## H–Si(100)(2×1) with one Si–H bond per dimer atom, surface Si atom (bonded to H and Si, and to 2 F of the adsorbate; 0.8 Å above the adsorbate-free surface's top heavy atom) beside reacted ClF3 (split into Cl (on Si) and 3 × F (on Si)), 0.85 nm⁻² coverage
PBEsol ΔSCF on r2SCAN+rVV10 geometries results
remark: other products may be lower
E_B(Si 2p3/2) (adsorbate-free surface E_vac = 0, calibrated to one experimental line): 106.26 eV
Si 2p3/2 binding energy shift relative to the substrate peak: 2.27 eV